Calculated properties

K2NiF4-type Sr2SnO4 (space group I4/mmm), under uniaxial strain of -3% in the [110] direction by HSE -> mean transverse strain 0.836 %
monoclinic Mo3ZrS7Te (space group Pm), keeping the Mo3VS7Te lattice by r²SCAN+D3(BJ) -> density of states within about 0.4 eV of the Fermi level 0.331 states/eV per atom
SrPbF6 (space group R-3), on the lattice of BaPbF6 by HSE -> calculated smallest direct gap 5.135 eV
cubic CuSn3 (space group Pm-3m) by LDA (remark: doubtful: it includes the strain energy of another functional's geometry) -> energy of formation 0.34 eV per atom